Relaxed structures from a DFT study of a Ga vacancy near the interface of Al2O3 on In0.5Ga0.5As(110)

They can include metastable forms and reference structures, such as a clean host or a free molecule. Learned potentials proposed many of the starting structures, and made any amorphous part.

A periodic cell (Al60As54Ga29H4In24O90, net moment 1 μB), relaxed in HSE06:
261
Lattice="11.849 0 0 0 12.4576 0 0.4713 -0.3127 30.4117" pbc="T T T"
As 1.627 4.109 0.183
As 1.615 8.211 0.222
As 7.365 8.26 0.186
As 1.617 12.402 0.337
As 7.825 4.144 0.429
Ga 3.078 6.167 0.513
Ga 9.086 1.911 0.633
Ga 8.913 6.459 0.655
Ga 8.952 10.035 0.709
As 7.753 12.283 0.837
Ga 2.724 2.065 0.9
Ga 2.72 10.273 0.877
H 8.568 12.295 2.117
In 0.205 4.106 2.387
In 6.112 4.141 2.488
In 0.264 8.2 2.467
In 6.062 8.187 2.474
In 0.153 12.334 2.515
As 10.475 2.007 2.65
As 4.45 2.092 2.637
As 4.435 6.141 2.599
As 10.43 6.182 2.579
As 4.408 10.228 2.657
As 10.435 10.22 2.655
In 5.837 12.375 2.703
As 1.669 4.082 4.604
As 7.643 4.068 4.621
As 7.605 8.203 4.613
As 1.706 12.362 4.647
Ga 3.046 2.018 4.708
Ga 8.982 1.978 4.671
Ga 3.108 6.119 4.675
Ga 9.015 6.153 4.65
As 1.719 8.186 4.654
Ga 3.055 10.273 4.739
Ga 8.971 10.276 4.669
As 7.575 12.362 4.695
In 6.039 4.046 6.705
In 11.929 4.047 6.691
As 10.342 6.126 6.746
In 6.022 8.187 6.714
In 11.931 8.205 6.698
As 10.332 10.284 6.734
In 11.939 12.354 6.708
As 4.417 1.985 6.773
As 10.334 1.964 6.761
As 4.432 6.109 6.751
As 4.437 10.271 6.789
In 6.013 12.364 6.806
Ga 3.014 1.972 8.828
As 1.639 4.04 8.806
As 7.611 4.035 8.804
Ga 3.023 6.115 8.786
Ga 8.974 6.122 8.83
As 1.654 8.192 8.797
As 7.601 8.188 8.809
Ga 3.04 10.259 8.842
Ga 8.956 10.275 8.802
As 1.669 12.339 8.8
Ga 8.971 1.956 8.859
As 7.586 12.35 8.896
In 5.97 4.013 10.844
As 4.395 6.11 10.835
As 4.366 1.949 10.912
In 11.884 4.023 10.892
As 10.313 6.112 10.932
In 6.019 8.164 10.903
In 11.915 8.212 10.886
As 4.433 10.24 10.906
As 10.289 10.265 10.869
In 11.917 12.314 10.868
In 5.978 -0.104 10.985
As 10.309 1.934 10.969
Ga 2.973 6.148 12.844
As 1.662 4.04 12.95
As 1.71 12.265 12.925
Ga 2.976 1.938 12.975
As 7.512 3.976 12.961
Ga 8.879 6.042 12.985
As 1.611 8.22 12.996
As 7.6 8.166 12.997
Ga 3.128 10.226 13.005
Ga 8.989 10.281 12.986
As 7.523 -0.127 13.11
Ga 8.915 1.912 13.065
In 11.767 12.097 14.79
In 5.753 4.037 14.909
As 4.277 6.163 14.914
In 11.632 8.312 14.943
As 10.3 6.013 15.022
As 4.248 1.928 15.132
As 10.485 1.899 15.06
In 11.997 4.016 15.071
In 6.008 8.142 15.074
As 4.541 10.314 15.137
As 9.973 10.276 15.173
In 6.164 0.096 15.392
Ga 2.565 6.344 16.672
Ga 2.763 9.879 16.799
As 7.478 3.68 16.89
As 1.597 12.155 16.958
Ga 2.709 2.001 17.085
Ga 9.017 5.688 17.09
As 1.065 8.161 17.129
As 7.187 7.352 17.344
Ga 9.876 1.568 17.448
As 1.448 4.184 17.351
As 7.434 1.316 17.593
H 6.568 4.191 17.965
H 3.52 9.496 18.234
O 10.693 9.946 18.244
O 3.585 6.662 18.26
O 10.806 2.828 18.546
Al 11.529 11.385 18.512
O 10.675 0.429 18.824
O 3.45 1.495 18.89
O 9.926 5.466 18.859
O 5.013 4.133 19.176
Al 11.366 4.45 19.18
Al 2.233 0.141 19.353
Al 3.847 5.396 19.431
Al 3.912 8.02 19.381
O 8.105 10 19.463
Al 7.161 8.534 19.614
O 5.325 9.115 19.565
Al 9.877 9.303 19.612
O 8.895 7.798 19.799
O 0.913 11.265 19.778
O 6.311 11.671 19.936
Al 11.253 1.766 19.962
Al 4.053 2.758 19.997
O 2.819 4.167 20.228
Al 9.021 6.16 20.239
O 3.315 11.288 20.212
O 1.187 1.399 20.258
O 2.345 8.4 20.31
Al 4.982 10.669 20.349
Al 6.279 4.106 20.435
O 0.716 5.735 20.387
O 4.578 6.672 20.428
O 7.387 5.469 20.499
Al 1.963 10.13 20.549
O 5.966 2.4 20.551
Al 6.395 0.739 20.697
O 11.361 8.578 20.696
Al 8.248 11.193 20.726
O 11.033 3.621 20.787
Al 0.843 7.444 20.866
O 9.997 10.69 20.864
O 8.122 0.551 21.044
O 6.817 8.013 21.386
Al 1.683 4.674 21.492
O 10.708 1.171 21.623
O 3.587 2.167 21.646
Al 5.94 6.45 21.553
Al 1.901 1.836 21.801
O 9.862 5.989 21.842
O 5.458 4.651 21.89
Al 11.198 9.98 21.945
O 5.326 0.432 22.037
O 5.034 10.228 22.107
Al 9.057 1.436 22.191
Al 10.242 4.258 22.23
O 1.247 10.015 22.154
O 7.753 10.541 22.361
O 1.204 3.252 22.524
O 8.79 3.174 22.579
Al 6.503 9.292 22.55
O 2.666 5.498 22.699
O 0.625 7.095 22.689
O 1.459 0.543 22.942
Al 4.889 2.003 22.935
Al 11.514 0.445 23.024
Al 10.689 7.207 22.971
O 5.203 6.704 23.128
O 10.498 8.919 23.214
Al 4.822 11.659 23.225
Al 4.367 5.107 23.321
O 11.097 11.281 23.303
O 8.972 0.482 23.679
O 11.174 4.426 23.7
Al 1.996 9.722 23.713
O 2.918 8.24 23.848
O 6.5 2.018 23.862
Al 2.002 6.673 23.895
Al 7.999 11.422 23.908
O 4.327 3.465 23.989
O 4.141 0.784 24.105
Al 7.649 3.346 24.086
O 3.241 10.96 24.124
O 6.181 8.788 24.185
O 6.306 11.742 24.197
O 11.209 1.607 24.31
Al 0.507 3.03 24.273
Al 4.559 7.717 24.395
Al 2.407 0.587 24.46
O 6.963 4.791 24.631
O 10.168 6.736 24.59
Al 10.772 10.088 24.593
O 2.106 2.264 24.934
O 3.655 6.072 24.889
O 0.75 9.745 24.927
O 8.912 10.341 24.942
Al 6.073 0.747 25.234
Al 9.545 1.325 25.195
Al 11.281 5.378 25.234
O 8.87 2.967 25.323
O 0.955 6.436 25.376
Al 3.737 2.834 25.52
O 12.134 3.877 25.828
O 7.768 0.546 25.942
Al 6.597 8.539 25.894
O 2.107 -0.151 26.028
O 7.57 7.042 26.049
Al 3.356 11.057 25.964
Al 9.322 7.065 26.121
O 4.864 8.21 26.116
O 5.037 1.83 26.301
Al 6.892 5.345 26.264
O 4.955 11.478 26.31
O 10.812 10.344 26.376
Al 3.828 5.652 26.62
O 3.037 4.026 26.697
O 10.252 5.689 26.736
O 10.144 1.465 26.841
O 2.56 9.748 26.832
Al 0.694 9.98 26.769
Al 9.022 10.135 26.763
O 7.181 9.849 26.913
Al 9.03 3.081 27.128
O 5.418 5.475 27.059
Al 1.226 6.851 27.123
Al 1.367 3.702 27.213
O 9.488 8.399 27.258
O 2.943 7 27.42
O 7.772 4.333 27.456
Al 3.784 8.602 27.503
O 12.192 8.305 27.579
Al 7.952 0.378 27.701
Al 5.793 10.757 27.679
Al 1.799 0.366 27.786
O 0.981 2.017 27.8
O 0.792 5.298 27.929
O 0.538 11.506 27.946
O 9.108 11.508 27.953
Al 4.986 1.236 28.051
Al 11.121 1.892 28.223
O 6.319 -0.09 28.272
O 3.417 0.592 28.27
O 8.1 2.021 28.258
O 10.44 3.543 28.295
Al 10.903 5.242 28.322
O 4.793 9.594 28.478
Al 10.695 8.277 28.598
Al 6.994 3.342 28.82
Al 10.755 11.511 28.758
O 5.475 2.6 28.973
O 10.536 6.627 29.333
O 10.717 0.742 29.481
O 10.596 9.839 29.469
H 4.619 5.863 29.77

A periodic cell (Al60As54Ga29H4In24O90, net moment 1 μB), relaxed in HSE06:
261
Lattice="11.849 0 0 0 12.4576 0 0.4713 -0.3127 30.4117" pbc="T T T"
As 1.631 4.119 0.176
As 1.618 8.226 0.219
As 7.367 8.268 0.188
As 1.618 12.417 0.337
As 7.822 4.149 0.43
Ga 3.081 6.18 0.509
Ga 9.083 1.916 0.644
Ga 8.91 6.463 0.661
Ga 8.954 10.039 0.717
As 7.752 12.288 0.837
Ga 2.728 2.079 0.903
Ga 2.718 10.288 0.883
H 8.567 12.299 2.117
In 0.209 4.119 2.385
In 6.112 4.152 2.495
In 0.268 8.212 2.468
In 6.063 8.199 2.477
In 0.158 12.348 2.522
As 4.452 2.103 2.64
As 4.436 6.154 2.596
As 10.433 6.193 2.577
As 10.478 2.02 2.653
As 4.409 10.241 2.659
As 10.441 10.232 2.658
In 5.841 12.386 2.711
As 1.672 4.095 4.602
As 7.648 4.081 4.623
As 7.61 8.217 4.613
Ga 3.049 2.03 4.712
Ga 8.988 1.991 4.678
Ga 3.112 6.132 4.675
Ga 9.02 6.166 4.653
As 1.723 8.199 4.654
Ga 3.059 10.286 4.745
Ga 8.977 10.289 4.675
As 1.708 12.374 4.657
As 7.581 12.375 4.699
In 6.045 4.06 6.709
In 11.934 4.061 6.693
As 4.439 6.123 6.749
As 10.347 6.141 6.746
In 6.029 8.202 6.718
In 11.937 8.219 6.702
As 10.339 10.298 6.738
In 11.946 12.368 6.726
As 4.424 1.998 6.774
As 10.341 1.978 6.766
As 4.443 10.287 6.792
In 6.02 12.378 6.811
Ga 3.021 1.984 8.83
As 7.617 4.05 8.807
As 1.648 4.054 8.804
Ga 3.031 6.13 8.785
Ga 8.98 6.138 8.832
As 1.666 8.209 8.796
As 7.607 8.205 8.812
Ga 3.049 10.277 8.849
Ga 8.965 10.291 8.809
As 1.674 12.353 8.821
As 7.594 -0.092 8.899
Ga 8.979 1.97 8.867
In 5.973 4.026 10.847
As 4.4 6.125 10.834
As 4.369 1.96 10.913
In 11.897 4.038 10.894
As 10.334 6.133 10.922
In 6.022 8.182 10.906
In 11.931 8.233 10.888
As 4.435 10.259 10.917
As 10.305 10.284 10.873
In 11.936 12.33 10.909
In 5.986 -0.089 10.99
As 10.324 1.949 10.971
Ga 2.976 6.166 12.842
As 7.546 4.002 12.942
As 1.673 4.051 12.95
Ga 2.983 1.941 12.98
Ga 8.904 6.065 12.973
As 1.617 8.239 13.003
As 7.619 8.183 12.987
Ga 3.123 10.259 13.017
Ga 9.01 10.298 12.992
As 1.685 12.282 12.996
As 7.545 -0.111 13.104
Ga 8.934 1.927 13.067
In 5.791 4.089 14.876
As 4.286 6.195 14.908
In 11.777 12.086 14.936
As 10.316 6.015 15.019
In 11.63 8.325 14.95
As 10.495 1.906 15.068
As 4.309 1.987 15.094
In 12.017 4.017 15.078
In 6.015 8.172 15.051
As 4.556 10.338 15.139
As 9.955 10.269 15.193
In 6.167 0.118 15.368
Ga 2.559 6.365 16.658
Ga 2.766 9.955 16.802
As 7.471 3.689 16.891
Ga 2.777 1.972 17.041
As 1.653 12.232 16.984
Ga 9.019 5.679 17.075
As 1.086 8.206 17.122
As 1.496 4.185 17.338
As 7.177 7.343 17.319
Ga 9.884 1.589 17.452
As 7.436 1.326 17.594
H 6.556 4.206 17.958
O 3.585 6.659 18.249
H 3.507 9.491 18.246
O 10.631 9.915 18.285
O 10.866 2.833 18.518
O 9.939 5.438 18.846
O 10.579 0.477 18.931
O 3.44 1.485 18.909
Al 11.118 11.305 19.12
O 4.997 4.111 19.179
Al 11.403 4.457 19.151
Al 2.169 0.15 19.329
Al 3.835 5.385 19.413
Al 3.893 8.016 19.364
O 8.12 9.908 19.541
Al 7.117 8.465 19.613
O 5.319 9.099 19.566
Al 9.83 9.132 19.582
O 8.84 7.687 19.772
O 0.871 11.261 19.838
Al 11.237 1.829 19.991
Al 4.024 2.748 20.002
O 6.355 11.628 19.96
O 2.807 4.166 20.235
Al 9.011 6.065 20.235
O 3.304 11.274 20.201
O 1.159 1.407 20.274
O 2.318 8.385 20.305
Al 4.976 10.656 20.341
Al 6.253 4.083 20.441
O 0.701 5.721 20.391
O 4.565 6.662 20.42
O 7.376 5.419 20.505
Al 1.969 10.123 20.543
O 5.949 2.385 20.579
Al 6.386 0.729 20.686
O 11.293 8.533 20.704
O 10.107 10.787 20.719
Al 8.2 11.19 20.703
O 11.006 3.618 20.774
Al 0.824 7.431 20.866
O 8.112 0.538 21.058
O 6.808 7.979 21.392
Al 1.677 4.663 21.498
Al 5.914 6.427 21.558
O 10.699 1.189 21.653
O 3.569 2.167 21.661
Al 1.887 1.825 21.81
O 9.85 5.962 21.846
O 5.432 4.639 21.893
Al 11.203 9.97 21.933
O 5.298 0.407 22.01
O 1.233 9.972 22.145
O 5.054 10.21 22.096
Al 9.042 1.43 22.204
Al 10.235 4.237 22.241
O 7.811 10.509 22.346
O 1.182 3.243 22.528
Al 6.522 9.275 22.544
O 8.779 3.164 22.59
O 2.65 5.485 22.711
O 0.609 7.09 22.687
Al 4.885 1.987 22.927
Al 11.5 0.441 23.041
O 1.446 0.529 22.952
Al 10.67 7.196 22.962
O 5.189 6.688 23.133
O 10.463 8.917 23.179
Al 4.815 11.638 23.21
Al 4.353 5.092 23.33
O 11.072 11.266 23.269
O 8.976 0.468 23.687
O 11.162 4.413 23.713
Al 1.991 9.705 23.709
O 2.911 8.225 23.846
O 6.494 1.992 23.854
Al 1.992 6.664 23.901
Al 8.005 11.41 23.902
O 4.326 3.45 23.994
O 4.143 0.76 24.1
Al 7.631 3.328 24.095
O 3.242 10.937 24.111
O 6.188 8.775 24.177
O 6.311 11.722 24.164
O 11.207 1.591 24.338
Al 0.501 3.02 24.287
Al 4.552 7.706 24.394
Al 2.405 0.586 24.459
O 6.949 4.776 24.638
O 10.168 6.741 24.591
Al 10.757 10.075 24.578
O 2.108 2.26 24.933
O 3.645 6.062 24.896
O 0.732 9.735 24.907
O 8.904 10.32 24.934
Al 6.05 0.707 25.236
Al 9.532 1.312 25.209
Al 11.278 5.374 25.24
O 8.855 2.953 25.33
O 0.946 6.434 25.379
Al 3.736 2.831 25.528
O 12.137 3.875 25.837
O 7.758 0.522 25.939
Al 6.596 8.533 25.888
O 2.105 -0.162 26.02
O 7.568 7.036 26.048
Al 3.361 11.054 25.953
Al 9.319 7.063 26.124
O 4.86 8.212 26.108
O 5.033 1.82 26.298
Al 6.887 5.34 26.269
O 4.968 11.488 26.281
O 10.806 10.348 26.357
Al 3.822 5.647 26.627
O 3.034 4.02 26.706
O 10.245 5.684 26.735
O 2.555 9.745 26.809
Al 0.686 9.98 26.756
Al 9.02 10.132 26.76
O 10.129 1.456 26.854
O 7.178 9.846 26.905
Al 9.022 3.077 27.135
O 5.413 5.48 27.063
Al 1.22 6.851 27.127
Al 1.364 3.7 27.229
O 9.487 8.399 27.256
O 2.938 7 27.418
O 7.766 4.332 27.462
Al 3.776 8.602 27.494
O 12.187 8.309 27.572
Al 7.951 0.373 27.701
Al 5.793 10.76 27.664
Al 1.795 0.356 27.785
O 0.977 2.008 27.799
O 0.785 5.3 27.932
O 0.531 11.498 27.938
Al 4.983 1.233 28.05
O 9.108 11.502 27.952
Al 11.117 1.887 28.227
O 6.315 -0.093 28.266
O 3.419 0.573 28.252
O 8.086 2.017 28.257
O 10.437 3.54 28.295
Al 10.896 5.24 28.325
O 4.782 9.607 28.456
Al 10.693 8.278 28.6
Al 6.986 3.34 28.827
Al 10.753 11.51 28.765
O 5.464 2.598 28.972
O 10.533 6.629 29.329
O 10.717 0.738 29.484
O 10.597 9.839 29.471
H 4.618 5.874 29.762

A periodic cell (Al60As54Ga29H4In24O90, charge -1), relaxed in HSE06:
261
Lattice="11.849 0 0 0 12.4576 0 0.4713 -0.3127 30.4117" pbc="T T T"
As 1.622 4.103 0.193
As 1.613 8.204 0.23
As 7.37 8.256 0.193
As 1.614 12.393 0.343
As 7.821 4.14 0.429
Ga 3.077 6.159 0.521
Ga 9.089 1.907 0.628
Ga 8.918 6.451 0.655
Ga 8.958 10.034 0.708
As 7.754 12.28 0.836
Ga 2.717 2.057 0.907
Ga 2.717 10.266 0.888
H 8.565 12.293 2.117
In 0.205 4.104 2.401
In 6.111 4.137 2.496
In 0.262 8.196 2.476
In 6.066 8.184 2.485
In 0.154 12.332 2.526
As 4.447 2.089 2.642
As 4.434 6.14 2.606
As 10.426 6.178 2.585
As 10.471 2.005 2.651
As 4.408 10.225 2.663
As 10.433 10.218 2.66
In 5.838 12.372 2.71
As 1.665 4.082 4.617
As 7.636 4.066 4.633
As 7.599 8.202 4.63
Ga 3.044 2.018 4.719
Ga 8.98 1.977 4.68
Ga 3.108 6.119 4.686
Ga 9.011 6.151 4.662
As 1.714 8.184 4.662
Ga 3.053 10.271 4.749
Ga 8.968 10.273 4.679
As 1.701 12.36 4.66
As 7.571 12.36 4.702
In 6.036 4.046 6.729
In 11.923 4.048 6.708
In 6.02 8.187 6.743
In 11.925 8.203 6.712
As 10.324 10.283 6.744
In 11.933 12.354 6.726
As 4.41 1.986 6.784
As 10.327 1.964 6.77
As 4.427 6.109 6.762
As 10.332 6.126 6.757
As 4.43 10.271 6.799
In 6.007 12.364 6.817
Ga 3.006 1.976 8.846
As 1.627 4.043 8.821
As 7.599 4.036 8.832
Ga 3.018 6.116 8.805
As 1.645 8.192 8.808
As 7.586 8.188 8.845
Ga 8.944 10.274 8.819
As 1.66 12.341 8.815
Ga 8.961 1.956 8.877
Ga 8.964 6.123 8.851
Ga 3.032 10.258 8.858
As 7.574 12.351 8.905
As 4.355 1.959 10.925
In 5.966 4.02 10.893
In 11.865 4.025 10.911
As 4.38 6.109 10.854
As 10.294 6.115 10.947
In 11.9 8.213 10.9
As 4.425 10.24 10.914
As 10.276 10.268 10.881
In 11.907 12.316 10.891
In 5.963 -0.099 11.002
As 10.29 1.935 10.984
In 6.008 8.161 10.963
Ga 2.96 6.14 12.875
As 1.717 12.264 12.931
Ga 2.963 1.95 12.996
As 1.632 4.041 12.966
As 7.481 3.992 13.021
Ga 8.854 6.058 13.011
As 1.598 8.217 12.999
Ga 3.13 10.211 13.025
Ga 8.962 10.28 13
As 7.502 -0.122 13.119
Ga 8.882 1.927 13.086
As 7.567 8.174 13.068
In 11.758 12.106 14.782
As 4.278 6.206 14.912
In 11.605 8.32 14.94
In 5.749 4.077 15.037
As 10.264 6.034 15.045
As 4.244 1.946 15.137
As 10.464 1.898 15.061
In 11.948 4.032 15.083
As 4.553 10.273 15.141
As 9.963 10.295 15.176
In 6.104 8.133 15.282
In 6.123 0.069 15.402
Ga 2.55 6.352 16.653
Ga 2.758 9.877 16.79
As 7.536 3.627 16.931
As 1.591 12.152 16.943
Ga 2.69 2.002 17.068
Ga 8.944 5.872 17.124
As 1.049 8.168 17.115
As 1.423 4.181 17.347
Ga 9.836 1.532 17.444
As 6.869 7.036 17.531
As 7.408 1.238 17.578
H 6.65 4.094 18.044
H 3.495 9.518 18.23
O 10.704 9.938 18.239
O 3.49 6.667 18.286
O 10.751 2.808 18.545
Al 11.54 11.376 18.492
O 10.683 0.414 18.815
O 3.445 1.494 18.872
O 9.917 5.481 18.864
Al 11.327 4.431 19.138
O 4.988 4.128 19.156
Al 2.235 0.143 19.336
Al 3.828 5.395 19.419
Al 3.908 8.013 19.383
O 8.107 9.995 19.428
Al 7.174 8.507 19.529
O 5.297 9.125 19.555
Al 9.872 9.307 19.603
O 8.918 7.81 19.839
O 0.918 11.269 19.767
Al 11.254 1.754 19.941
Al 4.046 2.76 19.976
O 6.326 11.652 19.955
O 1.188 1.4 20.243
O 2.805 4.155 20.22
Al 9.02 6.168 20.244
O 3.319 11.308 20.215
O 2.353 8.419 20.322
Al 4.978 10.664 20.345
Al 6.271 4.114 20.395
O 0.731 5.763 20.397
O 4.559 6.661 20.429
O 5.97 2.406 20.526
O 7.396 5.459 20.537
Al 1.968 10.144 20.546
Al 6.41 0.747 20.662
O 11.375 8.593 20.701
Al 8.226 11.185 20.694
O 11.065 3.629 20.771
Al 0.856 7.461 20.866
O 9.983 10.693 20.859
O 8.132 0.554 21.024
O 6.803 8.016 21.35
Al 1.672 4.677 21.474
Al 5.946 6.448 21.525
O 10.717 1.174 21.611
O 3.593 2.158 21.626
Al 1.907 1.838 21.781
O 9.874 5.991 21.846
O 5.439 4.637 21.863
Al 11.191 9.988 21.933
O 5.362 0.449 22.029
O 5.032 10.239 22.111
Al 9.064 1.434 22.172
Al 10.265 4.263 22.209
O 1.246 10.038 22.151
O 7.747 10.54 22.346
O 1.215 3.248 22.519
Al 6.502 9.283 22.518
O 8.818 3.174 22.566
O 2.656 5.497 22.692
O 0.634 7.121 22.698
O 1.467 0.545 22.927
Al 4.904 2.02 22.903
Al 11.525 0.448 23.008
Al 10.695 7.218 22.959
O 5.214 6.694 23.112
O 10.496 8.928 23.212
Al 4.844 11.678 23.215
Al 4.359 5.106 23.285
O 11.097 11.289 23.299
O 8.971 0.487 23.667
O 11.188 4.426 23.689
Al 2 9.729 23.698
O 6.52 2.049 23.844
O 2.929 8.25 23.841
Al 2.007 6.68 23.886
Al 8.006 11.418 23.882
O 4.335 3.47 23.974
O 4.156 0.8 24.082
Al 7.685 3.366 24.061
O 3.232 10.983 24.112
O 6.191 8.787 24.165
O 6.321 11.764 24.205
O 11.217 1.605 24.299
Al 0.519 3.026 24.258
Al 2.424 0.571 24.439
Al 4.57 7.712 24.374
O 7.002 4.805 24.619
O 10.183 6.741 24.584
Al 10.778 10.094 24.585
O 2.113 2.251 24.926
O 3.658 6.076 24.873
O 0.758 9.752 24.92
O 8.917 10.353 24.937
Al 6.122 0.8 25.196
Al 9.558 1.329 25.18
Al 11.293 5.379 25.22
O 8.891 2.975 25.312
O 0.966 6.434 25.374
Al 3.744 2.822 25.496
O 12.144 3.875 25.815
O 7.787 0.577 25.939
Al 6.605 8.539 25.873
O 2.114 -0.153 26.019
O 7.582 7.044 26.044
Al 3.347 11.039 25.951
Al 9.333 7.063 26.111
O 4.875 8.201 26.101
O 5.05 1.819 26.282
Al 6.907 5.344 26.253
O 4.941 11.42 26.315
O 10.818 10.336 26.373
Al 3.838 5.646 26.597
O 3.049 4.018 26.679
O 10.263 5.687 26.727
O 10.158 1.467 26.831
O 2.561 9.731 26.829
Al 0.7 9.97 26.762
Al 9.027 10.131 26.755
O 7.19 9.839 26.907
O 5.427 5.465 27.04
Al 9.041 3.076 27.118
Al 1.238 6.844 27.118
Al 1.378 3.696 27.193
O 9.496 8.394 27.254
O 7.78 4.326 27.448
O 2.956 6.989 27.413
Al 3.799 8.591 27.489
O 12.199 8.296 27.577
Al 7.956 0.376 27.693
Al 5.795 10.735 27.675
Al 1.806 0.366 27.766
O 0.99 2.017 27.793
O 0.804 5.288 27.922
O 0.546 11.503 27.938
O 9.114 11.507 27.943
Al 4.993 1.223 28.031
Al 11.13 1.891 28.216
O 6.324 -0.103 28.255
O 3.42 0.595 28.266
O 8.116 2.015 28.257
O 10.447 3.541 28.291
Al 10.914 5.238 28.312
O 4.808 9.563 28.484
Al 10.701 8.271 28.592
Al 10.761 11.508 28.747
Al 7.003 3.334 28.81
O 5.486 2.587 28.953
O 10.542 6.62 29.327
O 10.723 0.739 29.473
O 10.6 9.836 29.463
H 4.615 5.851 29.776
